DFT results

Within r2SCAN+rVV10, a (100)-oriented half-Heusler lanthanum platinum bismuthide surface is found to have a workfunction of 3.77 eV.

The (101) surface of CaZnBi2 in I4/mmm was studied in DFT (r2SCAN) (remark: perhaps lowered by a distortion), where its surface energy per unit area equals 0.40 J/m2.

Ag2ZnSiTe4 in I-4, no. 82 (temperature: 300, carriers: electrons, doping: 19) was studied in DFT (r2SCAN), where its n-type power factor anisotropy at 300 K (AMSET, best-axis peak over worst-axis value at the same doping) equals 1.6, its peak dimensionless figure of merit for electron carriers at 300 K with an assumed phonon thermal conductivity κph equals 0.24, its electron deformation potential equals 5.6 eV and its electronic contribution to the dielectric constant as entered in AMSET equals 9.3.

Within r2SCAN+U, Mg2MnWO6 in P-1, no. 2 is found to have a formation energy per atom of -2.54 eV/atom.

Within DFT (r2SCAN), a (001)-oriented ScPtCu2 surface in P4/mmm, no. 123 is found to have a surface energy per unit area of 1.24 J/m2.

a (12-2)-oriented TaPt3 surface in P21/m, no. 11 was studied in DFT (r2SCAN), where its surface energy per unit area equals 2.22 J/m2.

Within r2SCAN+rVV10, LiLaBi in P63/mmc, no. 194 is found to have a G-modulus of 30 GPa and an E of 74 GPa.

Within r2SCAN+rVV10, a (010)-oriented Ca2BiVO6 surface in Cmc21, no. 36 (remark: about 1.5 eV less on a face of like energy) is found to have a semi-local DFT electron affinity (EA) of 3.74 eV and an ionization potential (semilocal DFT) of 6.91 eV.

ecandrewsite (zinc metatitanate) was studied in G₀W₀@r2SCAN, before the exciton, where its theoretical fundamental gap from G0W0 without electron–hole interaction equals 5.06 eV.

FeB-type YPt was studied in r2SCAN+rVV10, where its V/N equals 21.8 Å3/atom.

A copper interstitial defect in GeS2 (germanium disulphide) in I-42d, no. 122 was studied in the study of a defect (r2SCAN, against HSE06's band edges, with one trapped carrier's self-interaction removed), where its defect formation energy (DFE) with EF at the center of the band gap, under defect-favoring growth conditions equals 0.49 eV and its interstitial formation energy at mid-gap (elemental reference) equals 0.12 eV.

A neutral Se vacancy in Bi4GeSe7 in P-3m1 (Se-rich) was studied in r2SCAN+rVV10, where its E_form equals 1.80 eV.

Within r2SCAN+rVV10, GeAs4Se8 in F-43m, no. 216 is found to have a volumetric mass density of 5.05 g/cm3, an energy above the lowest-energy combination of other phases of 47 meV per atom and a cohesive energy Ec of 3.04 eV/atom.

Within DFT (PBEsol), Ti3MoGa2 in P-3m1 is found to have a formation energy per atom of -0.48 eV/atom.

Within r2SCAN+rVV10, Pr2LuBi3 in P-3m1, no. 164 is found to have a formation energy per atom of -1.11 eV/atom.

Within a hydrogen-like model (on r2SCAN's band mass), zinc at the indium position in In4AsP3 in Amm2, no. 38 (remark: a hydrogen-like estimate) is found to have a defect acceptor level above the valence band edge of 0.02 eV and an energy separation between the deepest defect level and the nearest band edge of 0.02 eV.